Computed values

Within r2SCAN+rVV10, 3-hexyne adsorbed on a-Ta2O5 (4.7 OH/nm²) (1.27 nm² cell) (remark: one patch of a glass that a learned potential made; the slab has a lower form) is found to have a nearest-neighbour distance from the molecule's C to surface H of 2.17 Å and a q_Bader of the adsorbed molecule of 0.07 e.